{"formula": "Cu1 Te2 Tm1", "sg": "R-3m", "xc": "DFT (r2SCAN)", "V/N [Å³ per atom]": 34.6}
{"formula": "MgHgSi2As4", "sg": "I-4", "xc": "DFT (r2SCAN)", "crystal density [g/cm³]": 5.09, "E_compound − E_competing phases [meV per atom]": 17, "cohesion energy [eV atom⁻¹]": 3.11}
{"formula": "Co2Sn3Te3", "sg": "R-3", "case": "wavelength: 850, thickness: 500, diameter: 5, bias: 0, gap: HSE06, bands: semilocal", "xc": "a photodiode's simulation (drift-diffusion, with HSE06's gap and AMSET on r²SCAN's bands)", "quantum efficiency under 850 nm illumination [%]": 81, "saturation current density J_sat [A/cm²]": 3579.9}
{"formula": "K2LiVO4", "sg": "C2/m", "xc": "DFT (r2SCAN)", "crystal density [g/cm³]": 2.76, "E_compound − E_competing phases [meV per atom]": -13, "cohesion energy [eV atom⁻¹]": 4.86}
{"formula": "InAsS3", "sg": "Cmc21", "xc": "HSE06+D3", "net magnetization [Bohr magnetons per atom]": 0.00}
{"formula": "Hf1 O8 Zr3(112) surface", "sg": "I-42m", "xc": "DFT (r2SCAN)", "specific surface energy [J/m^2]": 1.31}
{"formula": "barium nickelate", "sg": "P6₃cm", "case": "without spin polarization", "xc": "DFT (r2SCAN)", "crystal density [g/cm³]": 6.12, "cohesion energy [eV atom⁻¹]": 5.00}
{"formula": "Nb5 O15 Sr4", "sg": "C2/m", "xc": "r²SCAN+rVV10", "formation energy from the elements [eV atom⁻¹]": -3.18}
{"formula": "Co1 Nb4 Si1(310) surface", "sg": "P4/mcc", "case": "without spin polarization", "xc": "DFT (r2SCAN)", "specific surface energy [J/m^2]": 2.80}
{"formula": "Al1 N4 Na1 Si2", "sg": "I-4", "xc": "DFT (r2SCAN)", "crystal density [g/cm³]": 3.25, "E_compound − E_competing phases [meV per atom]": 189, "cohesion energy [eV atom⁻¹]": 5.28}
{"formula": "Cu4 P3 Y1", "sg": "P4/nmm", "xc": "DFT (r2SCAN)", "bulk modulus B [GPa]": 121}
{"formula": "Al1 O1 Ti3", "sg": "Cmcm", "xc": "DFT (r2SCAN)", "remark": "the magnetic order is undecided", "net magnetization [Bohr magnetons per atom]": 0.00}
{"formula": "Ag2 B1 Ga1 S4", "sg": "I-4", "case": "temperature: 600, bands: hse06, carriers: electrons, doping: 19", "xc": "perturbation theory (r²SCAN)", "ε∞ used in AMSET": 6.7}
{"formula": "C1 Hf3 Sb1", "sg": "Cmcm", "xc": "DFT (r2SCAN)", "V/N [Å³ per atom]": 18.0}
{"formula": "Cu1 Ga1 S1 Se1(110) surface", "sg": "I2₁2₁2₁", "xc": "DFT (r2SCAN)", "specific surface energy [J/m^2]": 0.47}
{"formula": "Al4 Ni3 Rh1", "sg": "P4/mmm", "xc": "r²SCAN, from the Fermi surface", "mean plasma energy ħω_p [eV]": 5.50}
{"formula": "Bi3 La1 Ni4 O12", "sg": "P1", "xc": "r²SCAN+U", "net magnetization [Bohr magnetons per atom]": 0.00}
{"formula": "praseodymium titanate", "sg": "P2₁", "xc": "DFT (r2SCAN)", "V/N [Å³ per atom]": 12.6}
{"formula": "RuSi4P4", "sg": "P1", "xc": "time-dependent r²SCAN", "energy loss at the strongest EEL peak by time-dependent density functional theory [eV]": 19.8}
{"formula": "Sb5 Sm3 Ti1", "sg": "P6₃/mcm", "xc": "DFT (r2SCAN)", "formation energy from the elements [eV atom⁻¹]": -1.04}
{"formula": "hexagonal ditungsten trinitride", "xc": "r²SCAN, from the optical spectrum", "intraband plasma energy ħω_p [eV]": 3.72}
{"formula": "AgCd2AlS4", "sg": "I-42m", "xc": "DFT (r2SCAN)", "G [GPa]": 19, "Young modulus [GPa]": 52}
{"formula": "Ta8Mn", "sg": "I4/mmm", "case": "(210) surface, no spin", "xc": "DFT (r2SCAN)", "specific surface energy [J/m^2]": 2.78}
{"formula": "As4 Ba1 Mg5", "sg": "P-3m1", "xc": "r²SCAN+rVV10", "largest eigenvalue of κ_lat (r2SCAN, phonon BTE, T = 300 K) [W m⁻¹ K⁻¹]": 1.73}